Calculations on the reaction [C2H2O2]H* + RuO4 → [C2H2O2]ORuO2(OH)* at a full inhibitor layer of acetic acid (bound by AcOH + OH* → C2H3O2* + H2O; 3.4 per nm²) on a-SiO₂ with a surface OH coverage of 4.1 per nm² (1.45 nm² cell, gas at 10 Pa) with transition-state theory on optB88-vdW//r2SCAN+rVV10 (remark: not checked against measurements; one patch of a glass that a learned potential made; the slab has a lower form; with estimated vibrations) yield a Arrhenius activation energy of the reaction from the adsorbed state (250 °C) of 1.32 eV, a log10 of the rate constant of the reaction from the adsorbed state in s⁻¹ (250 °C) of -1.5, a log10 of the reverse rate constant in s⁻¹ (250 °C) of -3.5 and a log10 of the reaction probability per collision (250 °C) of -11.9. With r2SCAN+rVV10, we obtain for t-phase ZrO₂ (P42/nmc) doped with 12.5% La (cation-site basis) and 6.25% F (anion-site basis) (stress-free, one quasi-random Zr28La4O60F4 cell) (remark: this method missed its lab check; the tetragonal cell is distorted, and is tetragonal only on average) an energy relative to the polar Pca21 phase of 7.6 meV per formula unit.